DFT results

[DFT (PBEsol)] orthorhombic Bi2O2S (Pnnm, orthorhombic), uniaxial [001] strain of +1%, laterally clamped (remark: doubtful: this method may have relaxed the cell to another structure than the given one; without LO-TO splitting): highest Γ-point phonon frequency = 513 cm-1
[DFT (PBEsol)] monoclinic WNbRuCu (P2/m, monoclinic) (remark: without LO-TO splitting): highest Γ-point phonon frequency = 249 cm-1
[r2SCAN meta-GGA] SbRhF6 (R-3) (remark: without LO-TO splitting): highest Γ-point phonon frequency = 520 cm-1
[HSE06 hybrid DFT] cubic Co3PtN (Pm-3m, cubic), (001) biaxial strain, ε = +2% (remark: without LO-TO splitting): highest Γ-point phonon frequency = 671 cm-1
[DFT (PBEsol)] Cd3ZnSe3Te (Cm), +0.75% uniaxial strain along [100] (remark: without LO-TO splitting): highest Γ-point phonon frequency = 195 cm-1
[r2SCAN meta-GGA] rhombohedral ZnInF6 (R-3, rhombohedral), shear strain of +3.6% between the [0001] and [1-100] directions (remark: without LO-TO splitting): highest Γ-point phonon frequency = 549 cm-1
[r2SCAN+rVV10] trigonal HgGeS (P3m1, trigonal), +2.4% biaxial strain in (0001), no Poisson relaxation (remark: without LO-TO splitting): highest Γ-point phonon frequency = 363 cm-1
[HSE06+D3(BJ)] orthorhombic IF3 (Cmc21, orthorhombic) (remark: doubtful: the cell's symmetry or starting geometry may have kept it from a lower structure; without LO-TO splitting): highest Γ-point phonon frequency = 627 cm-1
[HSE06 hybrid DFT] B2 NiAl, uniaxial strain ∥ [110]: -1% (remark: without LO-TO splitting): highest Γ-point phonon frequency = 299 cm-1
[r2SCAN meta-GGA] tetragonal HfTiO4 (I-4m2, tetragonal) (remark: without LO-TO splitting): highest Γ-point phonon frequency = 684 cm-1
[PET-OMat-S (machine-learned potential)] rhombohedral Sn4SSe3 (R-3m, rhombohedral) (remark: without LO-TO splitting): highest Γ-point phonon frequency = 196 cm-1
[DFT-LDA] tetragonal HgZnTe2 (I-42d, tetragonal) (remark: without LO-TO splitting): highest Γ-point phonon frequency = 193 cm-1